We ran r2SCAN on rhombohedral Sr13Y6F43 (R3, #146) and found that its average QTAIM atomic volume of Sr is 16.0 Å³, its average QTAIM atomic volume of Y is 12.6 Å³ and its average QTAIM atomic volume of F is 13.9 Å³.

We ran r2SCAN+rVV10 on orthorhombic Sr3Pd2Sb3 (Cmcm, #63) and found that its average partial charge on strontium by Bader partitioning is 1.36 e, its average partial charge on palladium by Bader partitioning is -0.80 e and its average partial charge on antimony by Bader partitioning is -0.83 e.

When K2Tc3S6 (C2/c) is calculated with r2SCAN, the m_e* (DOS) is 25 m₀, the N_c at 300 K is 3.1e+21 cm^-3, the energy separation between the two lowest conduction bands is 0.00 eV, the hole mass is 1.7 m₀, the m*_DOS,h is 2.2 m₀ and the effective density of states in the valence band at 300 K is 8.2e+19 cm^-3.

We ran r2SCAN on monoclinic La3NiPt (C2/m, #12) and found that its average QTAIM atomic volume of La is 27.6 Å³, its average QTAIM atomic volume of Ni is 22.9 Å³ and its average QTAIM atomic volume of Pt is 31.9 Å³.

When hexagonal Mg6Cu6Zn (P6/mmm, #191) is calculated with r2SCAN, the absolute value of the nuclear quadrupole coupling constant of zinc is 6.24 MHz and the highest Zn NQR frequency is 1.87 MHz.

When Ca2Si (Pnma) is measured, the band gap is 0.9 eV (298 K). We ran r2SCAN on Ca2Si (P63/mmc) and found that its calculated energy band gap is 0.0 eV.

We ran r2SCAN on YRh6Ga5 (Cmmm) and found that its average imaginary part of the interband relative permittivity (800–2500 nm) is 24.

We ran r2SCAN on monoclinic Y3Fe2Si4 (C2/m, #12) and found that its B_0 is 98 GPa.

We ran r2SCAN+rVV10 on CaLa2ScBi4 (P2/m) and found that its interband ε_2 at 3 eV is 13 and its interband ε_2 at 5 eV is 9.7.

When triclinic Mg4Ag2In3 (P-1, #2) is calculated with r2SCAN, the average partial charge on magnesium by Bader partitioning is 1.47 e, the average partial charge on silver by Bader partitioning is -1.28 e and the average partial charge on indium by Bader partitioning is -1.11 e.

We ran r2SCAN on Ba2BiScO5 (Cmc21) and found that its NN Sc–O separation is 1.97 Å, its NN Bi–O separation is 2.21 Å and its NN Ba–O separation is 2.65 Å.

When γ-Li2BeSiO4 is calculated with r2SCAN shifted to the HSE06 gap, the E_onset (direct absorption, α = 1/μm) is 8.43 eV, the calculated absorption edge offset above E_g is 0.74 eV, the E_onset (direct absorption, α = 10/μm) is 8.86 eV, the direct-transition absorption coefficient α(589 nm) is 0.00 per μm and the ideal solar cell efficiency for a 0.5 μm thick absorber with direct absorption only is 0.0 %.

We ran r2SCAN on tetragonal Ag2AlGeS4 (I-4, #82) and found that its effective mass of electrons in the (001) plane is 1.9 m₀ and its c-axis electron effective mass is 3.5 m₀.

When monoclinic Zr3NiPd3As4 (Pm, #6) is calculated with r2SCAN, the elastic constant C44 is 64.1 GPa, the elastic constant C55 is 53.6 GPa, the elastic constant C66 is 69.9 GPa, the elastic constant C15 is -2.8 GPa, the elastic constant C25 is 3.3 GPa and the elastic constant C35 is -7.9 GPa.

When tetragonal Ca2Rh3PdSb4 (P-4m2, #115) is calculated with r2SCAN, the reflectance at 450 nm is 33 %, the reflectance at 550 nm is 46 %, the reflectance at 633 nm is 51 % and the reflectance at 650 nm is 54 %.

We ran r2SCAN on tetragonal SrGaAl3 (I4mm, #107) and found that its Sr 4d projected DOS at the Fermi level (states/eV per Sr atom) is 0.22, its Ga 4s projected DOS at the Fermi level (states/eV per Ga atom) is 0.063, its Ga 4p projected DOS at the Fermi level (states/eV per Ga atom) is 0.21 and its Al 3p projected DOS at the Fermi level (states/eV per Al atom) is 0.18.

When tetragonal NiRh3Al4 (P4/mmm, #123) is calculated with r2SCAN, the shear modulus G is 99.4 GPa, the Young's modulus E is 257 GPa, the Poisson's ratio is 0.29, the mass density is 7.67 g/cm3, the bulk modulus is 205 GPa and the universal elastic anisotropy index is 0.45.

We ran r2SCAN+rVV10 on trigonal CaCd2Sb2 (P-3m1, #164) and found that its B_0 is 47 GPa.

When ReGa3 (P42/mnm) is calculated with r2SCAN, the average partial charge on rhenium by Bader partitioning is -0.63 e and the average partial charge on gallium by Bader partitioning is 0.21 e.

When tetragonal BaPdInGe2 (I4mm, #107) is calculated with r2SCAN, the absorption cross section per unit volume of a small sphere in water from 400 to 700 nm is 23 μm²/μm³ and the absorption cross section per unit volume of a small sphere in water from 700 to 1350 nm is 5.2 μm²/μm³.

When Mg4Cu3 (P6/mmm) is calculated with r2SCAN, the spectral extent of optical hyperbolicity is 0.00 eV and the average imaginary part of the interband relative permittivity (800–2500 nm) is 64.

When orthorhombic Ag2BiAlSe4 (Pmn21, #31) is calculated with r2SCAN+rVV10, the principal EFG component V_zz at the Ag site is 3.34 ×10²¹ V/m², the silver electric field gradient (EFG) asymmetry parameter is 0.96, the principal EFG component V_zz at the Bi site is -9.49 ×10²¹ V/m², the bismuth electric field gradient (EFG) asymmetry parameter is 0.58, the absolute value of the nuclear quadrupole coupling constant of bismuth is 96.9 MHz and the highest Bi NQR frequency is 15.7 MHz.

When monoclinic Na3FeSiO4(BO3) (P21/m, #11) is calculated with r2SCAN+U, the hole effective mass along [010] is 0.66 m₀ and the effective hole mass parallel to a is 33 m₀.

When Ca2YPt3 (Cmmm) is calculated with r2SCAN, the unscreened Drude ħω_p is 5.43 eV, the minimum principal-axis bare plasma energy ħω_p,min is 5.29 eV, the first (lowest) plasmon energy is 10.77 eV, the localised surface plasmon Q factor (−ε_1/ε_2) for 633 nm light is 1.0, the percentage of solar radiation absorbed by an opaque slab is 35 % and the light transmittance τ_v of a 10 nm layer is 37 %.